Simulation summary

| compound | system | theory | remark | result |
|---|---|---|---|---|
| silicon (100) surface in the 2×1 reconstruction with one chlorine atom bonded to each dimer atom | surface Cl atom (bonded to Al of the adsorbate; 2.5 Å above the adsorbate-free surface's top heavy atom) beside reacted AlMeCl2 (split into AlCl3 (with Cl from the slab, with no bond to the surface) and CH3 (on Si)), surface coverage 0.85 nm⁻² | HSE06 ΔSCF on r2SCAN+rVV10 geometries | its lab check passed, but had no case like this; other products may be lower | core-level Cl 2p3/2 binding energy (from the vacuum level of the adsorbate-free surface, calibrated to one measured line) 204.86 eV |
| bare Cu(111) | Cl atom (in AlCl2; bonded to Al) of the adsorbed product of the step AlCl3 → AlCl2* + Cl*, coverage 1.14 per nm² | r2SCAN ΔSCF on r2SCAN+rVV10 geometries | its lab check passed, but had no case like this; the product may have lower forms | core-level Cl 2p3/2 binding energy (from the Fermi level, calibrated to one measured line) 198.62 eV |